First-principles data

Within HSE06, Hf on Zr's site in ZrO2 (Pca21) (with the pure elements as reservoirs) (remark: a hybrid suits this metal reservoir poorly; not checked against measurements) is found to have a defect formation enthalpy with the Fermi energy at midgap of -0.10 eV, a lowest-formation-energy charge state at midgap of 0.00 e, a formation energy (charge +2, Fermi level at VBM) of -1.57 eV and a formation energy (charge 0, Fermi level at VBM) of -0.10 eV. An Au interstitial (Au_i) in zinc-blende indium(III) arsenide (F-43m) (each chemical potential set to the energy per atom of the pure element) was studied in HSE06 (remark: a lower state may be missing; not checked against measurements), where its defect formation enthalpy with the Fermi energy at midgap equals 1.24 eV, its lowest-formation-energy charge state at midgap equals 1 e and its formation energy (charge +1, Fermi level at VBM) equals 1.03 eV. Within r2SCAN with HSE06 band edges, a Ca dopant on a Si site (CaSi) in 4H-silicon carbide (P63mc) (Wyckoff site 2a, coordination number 4 with C ligands, mean distance 1.88 Å, each chemical potential equal to the energy per atom of the pure element) (remark: not converged with the cell's size; not checked against measurements) is found to have a defect formation enthalpy with the Fermi energy at midgap of 5.48 eV and a lowest-formation-energy charge state at midgap of -1 e. Within r2SCAN with HSE06 band edges, a Cr interstitial (Cr_i) in beta-gallium(III) oxide (C2/m) (each chemical potential set to the energy per atom of the pure element) (remark: a lower state may be missing; an unsure finite-size correction; not checked against measurements) is found to have a defect formation enthalpy with the Fermi energy at midgap of -0.71 eV and a lowest-formation-energy charge state at midgap of 3 e. Within rev-vdW-DF2 with HSE06 band edges, a Sc dopant on an In site (ScIn) in cubic indium(III) oxide (Wyckoff position 24d, 6 O neighbors, mean distance 2.19 Å, chemical potentials referenced to the elemental phases (Δμ_i = 0)) (remark: not checked against measurements) is found to have a defect formation enthalpy with the Fermi energy at midgap of -4.88 eV and a lowest-formation-energy charge state at midgap of 0.00 e. Within rev-vdW-DF2 with HSE06 band edges, a substitutional Li dopant (LiSi) in diamond cubic silicon (each chemical potential set to the energy per atom of the pure element) (remark: not checked against measurements) is found to have a defect formation enthalpy with the Fermi energy at midgap of 2.78 eV and a lowest-formation-energy charge state at midgap of 0.00 e. Within rev-vdW-DF2 with HSE06 band edges, a Ni dopant on a Mo site (NiMo) in rhombohedral molybdenum disulphide (each chemical potential set to the energy per atom of the pure element) (remark: not checked against measurements) is found to have a defect formation enthalpy with the Fermi energy at midgap of 4.41 eV and a lowest-formation-energy charge state at midgap of -1 e. An As dopant on a Zr site (AsZr) in HfZrO4 (HZO) (Cmmm) (each chemical potential set to the energy per atom of the pure element) was studied in HSE06 (remark: a hybrid suits this metal reservoir poorly; not checked against measurements), where its defect formation enthalpy with the Fermi energy at midgap equals 8.29 eV, its lowest-formation-energy charge state at midgap equals 1 e, its formation energy (charge +1, Fermi level at VBM) equals 5.63 eV and its formation energy (charge -1, Fermi level at VBM) equals 11.21 eV.